Simulation summary

CH2CH* + O* → C2H2* + OH* step on the (111) surface of Ir by r2SCAN+rVV10//rev-vdW-DF2 (remark: not checked against measurements) -> reaction energy (each species adsorbed separately) -0.19 eV
bare W(110) surface, reaction HfCl4 → HfCl3* + Cl* at a full inhibitor layer of butylamine (bound by BuNH2 → C4H10N* + ½ H2; 6.1 per nm²), 1.48 nm² cell by optB88-vdW//r2SCAN+rVV10 (remark: not checked against measurements) -> reaction energy (from the separated reactants to the adsorbed products) 1.84 eV
bare Mo(110) surface, reaction MoO2Cl2 → MoO2Cl* + Cl* at a full inhibitor layer of butanoic acid (bound by nPrCOOH → C4H7O* + O* + ½ H2; 3.9 per nm²), less one molecule per cell,, 1.54 nm² cell by optB88-vdW//r2SCAN+rVV10 (remark: not checked against measurements) -> reaction energy (from the separated reactants to the adsorbed products) -2.14 eV
bare Ru(0001), reaction C6H13S* → C6H12 + SH* at a full inhibitor layer of hexanethiol (bound by HexSH → C6H13S* + ½ H2; 5.7 per nm²), 1.57 nm² cell by optB88-vdW//r2SCAN+rVV10 (remark: r2SCAN+rVV10 missed its lab check on layers' densities and losses) -> reaction energy (to the adsorbed products) 1.30 eV
amorphous SiO2 with a surface Si-CH3 density of 4.1 nm⁻², etch step (*O)2Si(CH3)2 + HCl(g) → (*O)SiCl(CH3)2 + *OH (HCl breaking the Si-O back bond), at the Si that starts bonded to O at 1.64, O at 1.65, C at 1.84 and C at 1.85 Å, whose 1.65 Å bond breaks, 1.45 nm² cell by rev-vdW-DF2//r2SCAN+rVV10 (remark: not checked against measurements; may include the release of crowding strain; one patch of a glass that a learned potential made; one site of one small amorphous model) -> reaction energy (from the separated reactants to the product) 0.35 eV
a-Si3N4 with 4.3 NH2/nm² and 4.3 NH/nm², reaction Ru(C6H6)(chd) → Ru(C6H6)* + chd (Ru(C6H6)(chd) = (benzene)(1,3-cyclohexadiene)ruthenium), 1.16 nm² cell by rev-vdW-DF2//r2SCAN+rVV10 (remark: not checked against measurements; its edge-sharing tetrahedra may be unusually reactive; one patch of a glass that a learned potential made; the slab has a lower form) -> reaction energy (from the separated reactants to the separated products) 1.70 eV
reaction TiCpCl2* → TiCl2* + (Cp)* on N/Ti-terminated TiN(100) by RPBE//rev-vdW-DF2 (remark: this method puts whole depositions too far uphill) -> reaction energy (each species adsorbed separately) 1.12 eV
surface reaction CH3_ads → CH2_ads + H_ads on single-crystal Cu(111) by rev-vdW-DF2 (remark: not checked against measurements) -> reaction energy (each species adsorbed separately) 0.78 eV
Si(001)-(2×1) with no spectator adsorbates around the reaction site, reaction GeH3* → GeH2* + H* (decomposition of an adsorbed fragment; the group's H moves to a surface Si atom that is bonded to its site, and its Ge atom bonds to a surface Si atom that is bonded to its site) at neighbouring atoms of two dimers in one row (Si-GeH3 and Si-H), 2.36 nm² cell by r2SCAN+rVV10 (remark: not checked against measurements; a state with two lone dangling bonds may have a lower, spin-polarized form; the path was followed in a higher electronic state) -> reaction energy -0.31 eV
dissociation of adsorbed Rh(CF3C(O)CC(CF3)O) into Rh* and CF3C(O)CC(CF3)O* on Rh(111) by rev-vdW-DF2 (remark: this method puts whole depositions too far uphill) -> reaction energy (each species adsorbed separately) 0.36 eV
a-HfO2 (6.7 OH/nm²), reaction Hf(NEtMe)4 → HfC12H32N4(H)* (in which the surface's O-H bond parts, with what it took from the surface in brackets; Hf(NEtMe)4 = tetrakis(ethylmethylamido)hafnium) at a full inhibitor layer of acetylacetone (enol) (bound by Hacac + OH* → C5H7O2* + H2O; 3.3 per nm²), 1.19 nm² cell by r2SCAN+rVV10 (remark: not checked against measurements; a product has no bond to the surface, and might desorb; one patch of a glass that a learned potential made) -> reaction energy (from the separated reactants to the adsorbed products) 0.48 eV
the reaction MoO(NH2)Cl4* → MoO(NH)Cl4* + H* on Mo/N-terminated β-Mo2N(001) by rev-vdW-DF2 (remark: this method puts whole depositions too far uphill) -> reaction energy (each species adsorbed separately) 0.16 eV
the reaction AlH3(N(CH3)3)* → AlH2(N(CH3)3)* + H* on Al-terminated θ-CuAl2(001) by rev-vdW-DF2 (remark: this method puts whole depositions too far uphill) -> reaction energy (each species adsorbed separately) 0.32 eV
reaction Ni(PF3)* → Ni* + PF3* on Ni-terminated δ-Ni2Si(100) (axes b < a < c) by optB88-vdW//rev-vdW-DF2 (remark: this method puts whole depositions too far uphill) -> reaction energy (each species adsorbed separately) 0.00 eV
the reaction H2O* + O* → 2 OH* on Al-terminated Al3Ta(110) by RPBE//rev-vdW-DF2 (remark: not checked against measurements) -> reaction energy (each species adsorbed separately) -0.88 eV
*SiI2OCH3 → *CH3O + *SiI2 on the Si-terminated (10-12) facet of TaSi2 by rev-vdW-DF2 (remark: not checked against measurements) -> reaction energy (each species adsorbed separately) 0.04 eV
Ge(110)-H surface, reaction BH3(g) + H* → BH2* + H2(g) (exchange with a surface group; the two bonds swap partners) at a surface Ge atom, 1.36 nm² cell by ωB97M-V//r2SCAN+rVV10 (remark: not checked against measurements) -> reaction energy (from the separated reactants to the separated products) 0.29 eV
HCHO(a) → HCO(a) + H(a) on Al3Sc(111)-Al/Sc by optB88-vdW//rev-vdW-DF2 (remark: not checked against measurements) -> reaction energy (each species adsorbed separately) 0.37 eV
the reaction Ni(dmap)* + H* → Ni* + Hdmap* on Ni(111), Hdmap: 1-dimethylamino-2-propanol, dmap: 1-dimethylamino-2-propoxide by optB88-vdW//rev-vdW-DF2 (remark: this method puts whole depositions too far uphill) -> reaction energy (each species adsorbed separately) 1.12 eV
Re(0001) with 1.0×10¹⁴ O/cm² on its terrace, etch step *ReO2 + *O → ReO3(g) (the Re is an adatom, and takes O from the terrace), 1.05 nm² cell by r2SCAN+rVV10 (remark: not checked against measurements; the open-shell product is less sure) -> reaction energy (to the separated products) 5.66 eV, desorption energy of the gaseous product 4.85 eV, desorption energy of the gaseous product (from its lowest adsorbed form found) 4.90 eV
elementary step *SiH2Cl → *SiH2 + *Cl on the Si/Ti-terminated (131) facet of TiSi2 (C54 structure, a < b < c) by RPBE//rev-vdW-DF2 (remark: not checked against measurements) -> reaction energy (each species adsorbed separately) -0.85 eV
Ta(CH3O)3(NH)(ads) → Ta(CH3O)3N(ads) + H(ads) on ε-TaN(10-11) (N termination) by optB88-vdW//rev-vdW-DF2 (remark: this method puts whole depositions too far uphill) -> reaction energy (each species adsorbed separately) -0.90 eV